Computed values

Q: What does PBEsol give for CuPt-ordered GaAlAs2 (-0.75% strain applied along the [0001] axis)?
A: The ⟨ε_⊥⟩ is 0.158 %.

Q: What does r²SCAN give for LuInTa2O8 (P2, no. 3) (ε_biax = +3% in the (001) plane, all other strains zero)?
A: The mean biaxial stress (tension positive) is 10.46 GPa.

Q: What does PBE give for an isolated sheet of SnPt3S2Se6 (uniaxially strained by +0.8% along a shortest lattice vector)?
A: The energy difference ΔE with respect to the unstrained lattice is 0.539 meV per atom and the uniaxial stress (tension positive) is 0.565 N/m.

Task: estimate the SevenNet-l3i5 (machine-learned potential) result for V3Si (trivanadium silicide) (Fm-3m, no. 225).
Answer: heat of formation -0.39 eV per atom
In the lab, V3Si (cubic, Pm-3n) shows a formation enthalpy of -154.9 kJ/mol.

Task: estimate the LDA result for ScTaO4 (scandium orthotantalate) (P-4m2, no. 115) (pressure: 2 GPa).
Answer: relative volume change -0.917 %

Q: What does PBE give for Sc3In2N5 (I4/mmm, no. 139) (+2.25% strain along [001], no Poisson relaxation)?
A: The harmonic mean of the directional hole effective masses is 0.531 m0, the energy difference ΔE with respect to the unstrained lattice is 4.813 meV per atom and the axial stress under uniaxial loading (tensile positive) is 5.641 GPa.

Task: estimate the r²SCAN result for PtAgCuAl (Pmmm, no. 47) (+0.8% strain applied along the [010] axis).
Answer: lattice parameter along the a axis 3.526 Å, cell length b 3.930 Å, unit-cell edge length c 4.159 Å, D_calc 11.34 g/cm3, nearest-neighbor distance averaged over all atoms 2.640 Å and minimum first-shell coordination distance d_min of Pt 2.640 Å

Task: estimate the LDA result for Zr2S3Te (P3m1, no. 156).
Answer: D(E) averaged from about 0.2 eV below to about 0.2 eV above E_F 0.434 states/eV per atom

Task: estimate the PBE result for Ca2ZrHfO6 (R3m, no. 160).
Answer: m_e* 0.48 m0

Q: What does PBEsol give for InGa2Al3P6 (Pm, no. 6) ((010) biaxial strain, ε = +1.5%) (remark: doubtful)?
A: The m_e* is 0.39 m0.

Task: estimate the PBEsol result for CaCd2ZnO4 (Cm, no. 8).
Answer: harmonic mean of the directional hole effective masses 0.493 m0

Q: What does PBEsol give for PdMnSbBi (P3m1, no. 156)?
A: The magnetic moment per atom is 0.00 μ_B/atom.

Task: estimate the PET-OMAD-S (machine-learned potential) result for Sn5STe4 (I4/mmm, no. 139) ((001) biaxial strain, ε = +0.5%).
Answer: atomic volume 29.8 Å³ per atom

Q: What does HSE06@PBE give for CdHgS2 (P3m1, no. 156) ((10-10) biaxial strain, ε = +0.8%)?
A: The calculated direct band gap is 1.091 eV.

Task: estimate the r²SCAN result for Cd3SnSe3Te (P3m1, no. 156) (with the lattice vectors of Cd3ZnSe3Te).
Answer: calculated direct band gap 0.981 eV

Q: What does SevenNet-l3i5 (machine-learned potential) give for Ca2In2O5 (Pmm2, no. 25)?
A: The arithmetic mean of the Voigt and Reuss shear moduli is 32.38 GPa, the Hill Young's modulus E_H is 86.07 GPa, the ΔE (vs. Ima2 phase) is 43.07 meV per atom, the VRH Poisson's ratio is 0.329, the aggregate compressional wave velocity V_P is 5.335 km/s and the v_t (polycrystal) is 2.692 km/s.

Task: estimate the PET-OMat-S+D3(BJ) (machine-learned potential) result for NaFeN (P63mc, no. 186) ((10-10) biaxial strain, ε = -0.5%).
Answer: atomic volume 12.5 Å³ per atom

Q: What does r²SCAN+D3(BJ) give for CaZn2S2Te (Imm2, no. 44)?
A: The harmonic mean of the directional hole effective masses is 0.848 m0.

Task: estimate the r²SCAN result for Ge5SnN8 (Pm) (+0.5% biaxial strain in the (100) plane).
Answer: energy difference ΔE with respect to the unstrained lattice 0.638 meV per atom and mean biaxial stress (tension positive) 1.558 GPa

Task: estimate the HSE06@PBE result for Pb2BiTaO6 (Pmm2, no. 25).
Answer: calculated direct band gap 2.640 eV

Task: estimate the PBEsol result for Sn2STe (P4/mmm, no. 123) (pressure: 1 GPa).
Answer: lowest zone-centre optic mode frequency (negative when imaginary) -94.80 cm^-1

Q: What does AM05 give for tetragonal Mo5Si3 (I4/mcm) (+1% biaxial strain in the (001) plane)?
A: The D(E) averaged from about 0.4 eV below to about 0.4 eV above E_F is 0.623 states/eV per atom, the energy difference ΔE with respect to the unstrained lattice is 4.632 meV per atom and the mean biaxial stress (tension positive) is 5.178 GPa.

Q: What does PBE give for VSi2C2Sn (P3m1, no. 156)?
A: The magnetic moment per atom is 0.32 μ_B/atom.

Task: estimate the vdW-DF-cx result for tetragonal BaTiO3 (P4mm) (+1% uniaxial strain along [001]).
Answer: m_e* 0.59 m0
When BaTiO3 (P4mm) is measured, the electron mass is 6.5 m_e (n-type).